formula & case & functional & remark & result \\
\hline
CH3CH2CH2CH3(a) → CH3CH2CH2CH2(a) + H(a) on the Ir(211) facet & - & rev-vdW-DF2 & - & C-H separation at the saddle point for the dissociating bond 1.52 Å; magnitude of the imaginary vibrational wavenumber at the saddle point, slab kept rigid 792 cm^-1; Bader charge on the adsorbate in the transition state (net) 0.09 e; zero-point vibrational energy correction to the forward reaction barrier -0.09 eV \\
CH2C(O)NC(a) → CHC(O)NC(a) + H(a) on the Ru(10-15) facet & - & rev-vdW-DF2 & - & C-H separation at the saddle point for the dissociating bond 1.52 Å; magnitude of the imaginary vibrational wavenumber at the saddle point, slab kept rigid 921 cm^-1; Bader charge on the adsorbate in the transition state (net) -1.44 e; zero-point vibrational energy correction to the forward reaction barrier -0.16 eV \\
reaction Ni(Me-amd)2* → Ni(CH3NC(CH3)NCH2)(Me-amd)* + H* on Al/Ni-terminated NiAl(110) & Me-amd: N,N'-dimethylacetamidinate & rev-vdW-DF2 & - & C-H separation at the saddle point for the dissociating bond 1.58 Å; magnitude of the imaginary vibrational wavenumber at the saddle point, slab kept rigid 854 cm^-1; Bader charge on the adsorbate in the transition state (net) -2.08 e; zero-point vibrational energy correction to the forward reaction barrier -0.16 eV \\
surface dissociation step CH3NCH2* + * → CH3NCH* + H* on Hf/N-terminated HfN(100) & - & rev-vdW-DF2 & the program warned about an electronic state & C-H separation at the saddle point for the dissociating bond 1.69 Å; magnitude of the imaginary vibrational wavenumber at the saddle point, slab kept rigid 679 cm^-1; Bader charge on the adsorbate in the transition state (net) -1.14 e; zero-point vibrational energy correction to the forward reaction barrier -0.13 eV \\
surface dissociation step HCO* + * → CO* + H* on Co/Si-terminated CoSi(100) & - & rev-vdW-DF2 & the saddle is mainly another motion than the bond's breaking & C-H separation at the saddle point for the dissociating bond 1.13 Å; magnitude of the imaginary vibrational wavenumber at the saddle point, slab kept rigid 51 cm^-1; Bader charge on the adsorbate in the transition state (net) -0.27 e; zero-point vibrational energy correction to the forward reaction barrier -0.05 eV \\
the reaction Rh(acac)* → Rh(CH3C(O)CC(CH3)O)* + H* on Al/Rh-terminated RhAl(110) & acac: acetylacetonate & rev-vdW-DF2 & - & C-H separation at the saddle point for the dissociating bond 1.61 Å; magnitude of the imaginary vibrational wavenumber at the saddle point, slab kept rigid 824 cm^-1; Bader charge on the adsorbate in the transition state (net) -1.91 e; zero-point vibrational energy correction to the forward reaction barrier -0.17 eV \\
dissociation of adsorbed acac into adsorbed CH3C(O)CHC(CH2)O and H on Rh(111) & acac: acetylacetonate & rev-vdW-DF2 & - & C-H separation at the saddle point for the dissociating bond 1.42 Å; magnitude of the imaginary vibrational wavenumber at the saddle point, slab kept rigid 730 cm^-1; Bader charge on the adsorbate in the transition state (net) -0.60 e; zero-point vibrational energy correction to the forward reaction barrier -0.14 eV \\
surface dissociation step CH3CNHCH3* + * → CH3CNHCH2* + H* on Ni/Si-terminated NiSi(111) & - & rev-vdW-DF2 & - & C-H separation at the saddle point for the dissociating bond 1.62 Å; magnitude of the imaginary vibrational wavenumber at the saddle point, slab kept rigid 923 cm^-1; Bader charge on the adsorbate in the transition state (net) -1.49 e; zero-point vibrational energy correction to the forward reaction barrier -0.17 eV \\
the reaction CH3CH2CH3* → CH3CH2CH2* + H* on Ni-terminated δ-Ni2Si(100) (axes b < a < c) & - & rev-vdW-DF2 & - & C-H separation at the saddle point for the dissociating bond 1.69 Å; magnitude of the imaginary vibrational wavenumber at the saddle point, slab kept rigid 875 cm^-1; Bader charge on the adsorbate in the transition state (net) -0.12 e; zero-point vibrational energy correction to the forward reaction barrier -0.15 eV \\
reaction CCHCHCHC* + O* → CCHCCHC* + OH* on the Co(0001) surface & - & rev-vdW-DF2 & - & C-H separation at the saddle point for the dissociating bond 1.46 Å; r(H···O) of the newly forming bond in the transition structure 1.28 Å; magnitude of the imaginary vibrational wavenumber at the saddle point, slab kept rigid 1530 cm^-1; Bader charge on the adsorbate in the transition state (net) -2.01 e; zero-point vibrational energy correction to the forward reaction barrier -0.19 eV \\
reaction CCHCHCHO* + O* → CCHCCHO* + OH* on the Mo(321) surface & - & rev-vdW-DF2 & - & C-H separation at the saddle point for the dissociating bond 1.59 Å; r(H···O) of the newly forming bond in the transition structure 1.16 Å; magnitude of the imaginary vibrational wavenumber at the saddle point, slab kept rigid 1123 cm^-1; Bader charge on the adsorbate in the transition state (net) -2.92 e; zero-point vibrational energy correction to the forward reaction barrier -0.16 eV \\
the reaction CH3N(CH)CCH2* → CH3N(CH)CCH* + H* on Al/Co-terminated CoAl(110) & - & rev-vdW-DF2 & - & C-H separation at the saddle point for the dissociating bond 1.60 Å; magnitude of the imaginary vibrational wavenumber at the saddle point, slab kept rigid 726 cm^-1; Bader charge on the adsorbate in the transition state (net) -1.41 e; zero-point vibrational energy correction to the forward reaction barrier -0.13 eV \\
the reaction CH3CH2C* → CH3CHC* + H* on Si-terminated Mo3Si(110) & - & rev-vdW-DF2 & - & C-H separation at the saddle point for the dissociating bond 1.65 Å; magnitude of the imaginary vibrational wavenumber at the saddle point, slab kept rigid 778 cm^-1; Bader charge on the adsorbate in the transition state (net) -1.33 e; zero-point vibrational energy correction to the forward reaction barrier -0.13 eV \\
cleavage of hydrogen from surface-bound CH3CH2CH2, with CH3CH2CH and H both staying adsorbed, on tetragonal MoSi2(112) terminated by silicon & - & rev-vdW-DF2 & the barrier may be too low, as DFT didn't follow the whole path & C-H separation at the saddle point for the dissociating bond 1.73 Å; magnitude of the imaginary vibrational wavenumber at the saddle point, slab kept rigid 741 cm^-1; Bader charge on the adsorbate in the transition state (net) -1.07 e; zero-point vibrational energy correction to the forward reaction barrier -0.16 eV \\
reaction Ni(iPr-dad)* + O* → Ni(CH3CH(CH3)NCHCHNC(CH3)CH3)* + OH* on Ni(111) & iPr-dad: 1,4-diisopropyl-1,4-diazabutadiene & rev-vdW-DF2 & - & C-H separation at the saddle point for the dissociating bond 1.37 Å; r(H···O) of the newly forming bond in the transition structure 1.19 Å; magnitude of the imaginary vibrational wavenumber at the saddle point, slab kept rigid 1263 cm^-1; Bader charge on the adsorbate in the transition state (net) -0.76 e; zero-point vibrational energy correction to the forward reaction barrier -0.17 eV \\
the reaction HCN* → CN* + H* on Si-terminated C54-TiSi2(111) & - & rev-vdW-DF2 & - & C-H separation at the saddle point for the dissociating bond 1.73 Å; magnitude of the imaginary vibrational wavenumber at the saddle point, slab kept rigid 909 cm^-1; Bader charge on the adsorbate in the transition state (net) -2.50 e; zero-point vibrational energy correction to the forward reaction barrier -0.18 eV \\
reaction Cu(hfac)2* → Cu(CF3C(O)CC(CF3)O)(hfac)* + H* on Cu(111) & hfac: hexafluoroacetylacetonate & rev-vdW-DF2 & the barrier may be too low, as DFT didn't follow the whole path & C-H separation at the saddle point for the dissociating bond 1.66 Å; magnitude of the imaginary vibrational wavenumber at the saddle point, slab kept rigid 858 cm^-1; Bader charge on the adsorbate in the transition state (net) -1.24 e; zero-point vibrational energy correction to the forward reaction barrier -0.22 eV \\
CpH(ads) → Cp(ads) + H(ads) on Si-terminated TaSi2(10-12) & - & rev-vdW-DF2 & a much lower path may exist & C-H separation at the saddle point for the dissociating bond 1.43 Å; magnitude of the imaginary vibrational wavenumber at the saddle point, slab kept rigid 746 cm^-1; Bader charge on the adsorbate in the transition state (net) -0.74 e; zero-point vibrational energy correction to the forward reaction barrier -0.16 eV \\
the reaction CHCC* → CCC* + H* on Al-terminated θ-CuAl2(001) & - & rev-vdW-DF2 & - & C-H separation at the saddle point for the dissociating bond 1.67 Å; magnitude of the imaginary vibrational wavenumber at the saddle point, slab kept rigid 772 cm^-1; zero-point vibrational energy correction to the forward reaction barrier -0.20 eV \\
decomposition CH2NH2* → CHNH2* + H* over MnP-structured RhSi (011), Si termination, axes b < a < c & - & rev-vdW-DF2 & - & C-H separation at the saddle point for the dissociating bond 1.59 Å; magnitude of the imaginary vibrational wavenumber at the saddle point, slab kept rigid 477 cm^-1; Bader charge on the adsorbate in the transition state (net) -0.40 e; zero-point vibrational energy correction to the forward reaction barrier -0.19 eV \\
reaction chd* → cyclo[CH2CHCHCHCHCH]* + H* on Si-terminated Mo5Si3(110) & chd: 1,3-cyclohexadiene & rev-vdW-DF2 & the barrier may be too low, as DFT didn't follow the whole path & C-H separation at the saddle point for the dissociating bond 1.80 Å; magnitude of the imaginary vibrational wavenumber at the saddle point, slab kept rigid 372 cm^-1; Bader charge on the adsorbate in the transition state (net) -1.24 e; zero-point vibrational energy correction to the forward reaction barrier -0.18 eV \\
the reaction CHCC* → CCC* + H* on Si-terminated NbSi2(10-12) & - & rev-vdW-DF2 & the surface itself rearranges & C-H separation at the saddle point for the dissociating bond 1.72 Å; magnitude of the imaginary vibrational wavenumber at the saddle point, slab kept rigid 1021 cm^-1; Bader charge on the adsorbate in the transition state (net) -2.89 e; zero-point vibrational energy correction to the forward reaction barrier -0.17 eV \\